{"compound": "cubic VSi", "space_group": "No. 198", "method": "HSE", "remark": "without LO-TO splitting", "top optical phonon [cm-1]": 481}